Computed values

Sr2Pd4SnBi3 (P-4m2) by r2SCAN+rVV10 -> unscreened plasma frequency 4.30 eV, Fermi velocity v_F (rms) 5.99 ×10⁵ m/s, ρλ 16.7 ×10⁻¹⁶ Ω m², ω_p,min 2.92 eV, largest principal plasma frequency 4.84 eV, electrical resistivity times electron mean free path (ρ·λ) for transport along the best axis 13.5 ×10⁻¹⁶ Ω m²
Ba₂Pd₅In₃ (Ibam) by r2SCAN -> unscreened plasma frequency 3.02 eV, Fermi velocity v_F (rms) 4.29 ×10⁵ m/s, ρλ 25.4 ×10⁻¹⁶ Ω m², ω_p,min 2.51 eV, largest principal plasma frequency 3.37 eV, electrical resistivity times electron mean free path (ρ·λ) for transport along the best axis 22.3 ×10⁻¹⁶ Ω m²